DFT results

[DFT-HSE06] CaO2 in Cmce, #64: computed electronic band gap = 4.94 eV